## MnP-type CrP
LDA (VWN) results
DOS within ~0.2 eV of EF: 0.826 states/eV per atom

## Sn2VMoSe8 (space group Pm, no. 6)
LAK results
DOS within ~0.4 eV of EF: 0.330 states/eV per atom